{"formula": "Mg3La3Cu3As5P", "sg": "P31m, #157", "xc": "vdW-DF2", "remark": "doubtful: it includes the strain energy of another functional's geometry", "formation energy referenced to the P3m1 phases of MgLaCuP2 and MgLaCuAs2 [meV/atom]": 5.080}
{"formula": "Hg2SnGeP4", "sg": "I-4, #82", "xc": "GGA-PBEsol", "heat of formation [eV per atom]": 0.01}
{"formula": "rhombohedral BaTiO3", "xc": "HSE", "theoretical max. energy gap near E_F [eV]": 3.961, "theoretical E_LUMO − E_HOMO [eV]": 3.961, "observed": "BaTiO3 (P4mm): band gap 3.1 eV (single crystal)"}
{"formula": "cubic La2O3", "sg": "Ia-3", "xc": "AM05", "theoretical max. energy gap near E_F [eV]": 3.634, "theoretical E_LUMO − E_HOMO [eV]": 3.634, "observed": "La2O3 (C-form, Ia-3): optical gap 5.6 eV (film, onset of strong absorption, UV absorption edge)"}
{"formula": "Ga5AlN6", "sg": "Pmm2, #25", "case": "neutral Al vacancy (V_Al), 48 atoms per supercell, pure elements as reference", "xc": "r²SCAN", "formation energy E_f [eV]": 9.32}
{"formula": "Zr3SnN", "sg": "Cmcm, #63", "xc": "r²SCAN", "atomic volume [Å3/atom]": 18.4}
{"formula": "Cs2SiH2F4", "sg": "C2/m", "case": "(010) surface, 11.8 Å film", "xc": "HSE", "E_vac − E_VBM [eV]": 6.56}
{"formula": "Cs2AgIrCl6", "sg": "Fm-3m", "case": "(110) surface, 10.7 Å film", "xc": "r²SCAN+SOC", "remark": "doubtful: it includes the strain energy of another functional's geometry", "γ_surf [J/m2]": 0.29}